## Ag$_2$Zn$_2$TeO$_6$ (C2/m)
DFT (r2SCAN) results
theoretical band gap: 1.1 eV

## Ti$_3$Ta$_3$V$_2$C$_4$ (P3m1), molybdenum incorporated on the tantalum sublattice (site 2 of 3), on 1 of 12 sublattice sites
DFT (r2SCAN) results
substitutional energy: 1.3 eV

## MgLaCu2Si2 (C2/m), Pt substituting for Cu, 1 in 8
DFT (PBEsol) results
DOS within ~0.4 eV of E$_F$: 0.368 states/eV per atom

## CaB$_2$NbO$_6$ (R-3), neutral lithium at an interstitial site, 40-atom host supercell
DFT (r2SCAN) results
DOS within ~0.4 eV of E$_F$: 0.639 states/eV per atom

## SrTl, (110) surface slab, approximately 8 Å thick, with Li on the outermost Sr sites
MS1 results
DOS within ~0.2 eV of E$_F$: 0.691 states/eV per atom

## NiTa$_2$S$_6$ (C2/m)
rVV10 results
atomic volume: 20 A^3/atom

## CaPdAlSi$_2$ (I-4m2), (100) surface, 4.1 Å thick
hybrid DFT (HSE06) results
theoretical band gap: 0.0 eV

## PtZn$_2$Al (P6$_3$/mmc), germanium incorporated on the aluminum sublattice, on 1 of 8 sublattice sites
GAM results
substitutional energy: 0.1 eV

## NbS$_2$H (R3m), freestanding sheet, 3-layer slab
HSE06+D3 results
remark: doubtful
electron affinity: 4.1 eV

## Nb$_2$Ir$_2$GaBi (Fdd2), palladium incorporated on the iridium sublattice, on 1 of 8 sublattice sites
DFT (r2SCAN) results
substitutional energy: 1.4 eV

## CoNi$_3$ (R-3m), (10-10) surface, 4.9 Å thick
hybrid DFT (HSE06) results
theoretical band gap: 0.0 eV

## La$_2$FeGe$_4$ (Amm2), (110) surface, 7.6 Å thick
DFT (r2SCAN) results
remark: doubtful
electron work function: 3.4 eV

## NbW$_3$Mo$_6$ (P2$_1$/m), (010) surface, 4.4 Å thick
hybrid DFT (HSE06) results
remark: doubtful: it includes the strain energy of another functional's geometry
surface energy per unit area: 3.2 J/m2

## Ti$_2$VO$_5$ (C2/c), tin incorporated on the titanium sublattice, on 1 of 8 sublattice sites
hybrid DFT (HSE06) results
remark: doubtful: it includes the strain energy of another functional's geometry
substitutional energy: 5.1 eV

## barium digermanide (Pnma), bismuth incorporated on the germanium sublattice (site 1 of 3), on 1 of 32 sublattice sites
SevenNet-l3i5 (machine-learned potential) results
substitutional energy: 0.3 eV

## Ga$_4$B$_3$As$_7$ (Cm), zinc incorporated on the gallium sublattice (site 3 of 4), on 1 of 12 sublattice sites
hybrid DFT (HSE06) results
theoretical maximum gap around the Fermi energy: 0.704 eV
theoretical HOMO-LUMO energy gap ΔE$_{HL}$: 0.000 eV